At the DFT-PBEsol level, CuAu-ordered GaP0.5As0.5 (+2% biaxial strain in the (001) plane, other dimensions held) (remark: doubtful) shows a long-wavelength refractive index (mean over directions) of 3.655.